According to DFT (r2SCAN), a Pd substitutional on Rh in RhCoAl<sub>2</sub> [No. 123] (doped with 12.5% palladium) has a lattice constant a of 2.921 Å, a c-axis length of 5.796 Å, a mean distance between the dopant and its 14 nearest neighbours of 2.731 Å and a relative change in volume per atom of 0.459 %.
According to EAM (force field), FeCoNi<sub>2</sub> [No. 99] has a volume per atom of 11 A^3/atom.
When MgGeO3 (phase not stated) is measured, the refractive index is 1.759 (at 589 nm, greatest principal value). At the DFT (PBEsol) level, perovskite MgGeO3 [Pnma] shows a lowest ω<sub>opt</sub>(Γ) (< 0 if imaginary) of -67.77 cm⁻¹, a mean clamped-ion dielectric constant of 4.053 and a direction-averaged n(0) of 2.013.
At the DFT (PBE) level, O at a substitutional site in diamond (C) (sublattice concentration 1/54) shows a substitutional energy of 5.4 eV.
At the DFT (PBEsol) level, a (11-20)-oriented surface of hexagonal CdSe (4.3 Å thick) shows a nearest-neighbor distance averaged over all atoms of 2.555 Å, a slab thickness d between the centres of the outermost atoms of 2.579 Å and a shortest interatomic distance of 2.555 Å.
According to DFT (PBE), a (110)-oriented surface of Ru<sub>3</sub>Ni [No. 47] (6.5 Å thick) has a work function of 5.1 eV.
According to PBE+D3(BJ), a sheet of alpha-SnO [P4/nmm] (5 layers) has a nearest-neighbor distance averaged over all atoms of 2.242 Å, a thickness t measured between outermost atomic centres of 21.45 Å and an average interlayer spacing of 4.778 Å.
At the DFT (r2SCAN) level, a Pd substitutional on Ag (next to 12 Ag) in Ag<sub>3</sub>Cu<sub>2</sub>In [No. 187] (sublattice concentration 1/12) shows a near-Fermi-level density of states (DOS, window half-width ≈ 0.4 eV) of 0.266 states/eV per atom.
At the AM05 level, Co<sub>2</sub>Ni<sub>3</sub>Si<sub>10</sub> [No. 71] (remark: doubtful: it includes the strain energy of another functional's geometry) shows a ΔE<sub>f</sub> of -0.6 eV/atom.
According to SevenNet-0+D3(BJ) (machine-learned potential), the neutral Se self-interstitial in gamma-GaSe [No. 160] (28-site supercell, μ_Se at the Se-rich limit) has an E<sub>f</sub> of 0.6 eV.
According to DFT (PBE), a (010)-oriented surface of In<sub>2</sub>AlPAs<sub>2</sub> [No. 8] (8.3 Å thick) has an E<sub>vac</sub> − E<sub>VBM</sub> of 5.1 eV.
According to PBE+D3(BJ), a two-dimensional structure of ordered YCI<sub>0.5</sub>Br<sub>0.5</sub> [No. 8] (1L) (remark: doubtful) has a cleavage energy of 0.3 J m-2.
At the DFT (PBEsol) level, the neutral Nb vacancy in Nb<sub>2</sub>CO [No. 166] (calculated in a cell of 28 atoms) shows a near-Fermi-level density of states (DOS, window half-width ≈ 0.4 eV) of 0.316 states/eV per atom.
At the DFT-LDA level, ordered Al<sub>0.75</sub>Ga<sub>0.25</sub>As [No. 215] shows a volume per atom of 22 A^3/atom.
At the PBE+D3(BJ) level, a two-dimensional structure of ZrAsBr [No. 156] (1L) shows an average electron effective mass of 1.74 m0.
According to DFT (r2SCAN), a two-dimensional structure of GeBi<sub>2</sub>Te<sub>4</sub> [No. 160] (N = 2 layers) (remark: doubtful) has an E<sub>vac</sub> − E<sub>VBM</sub> of 5.4 eV.